Calculated properties

formula  symmetry  system  theory  calculated band gap [eV]
Se₃Ta₂  P2₁/m  +0.5% uniaxial strain along [100]  AM05  0.00
Fe₂Ta₄TiV  P4/mmm  -  PBEsol  0.00
As₄CdGe₂Sr  P1  -  r2SCAN  0.48
HfN₄VZr₂  Cm  -0.75% uniaxial strain along [100]  PBEsol+DMFT  0.00